First-principles data

With r2SCAN molecular dynamics, we obtain for the recoil ejection of I from the surface of hydrogen-terminated silicon (111) surface (one H per topmost atom) after replacing 5.2 hydrogen atoms per square nanometer with iodine (kick along the outward normal to the I atom, which has 1 I-Si bond to the surface and is outermost, 1.15 nm² cell at 0 K, one trajectory after a recoil of 3.7 eV) a magnetic moment within the I's atomic spheres (at 22.79 fs) of 0.00 μB, a magnetic moment within the I's atomic spheres (at 49.19 fs) of 0.00 μB, a magnetic moment within the I's atomic spheres (at 79.99 fs) of 0.00 μB, a magnetic moment within the I's atomic spheres (at 123.99 fs) of 0.35 μB and a magnetic moment within the I's atomic spheres (at 183.39 fs) of 0.40 μB.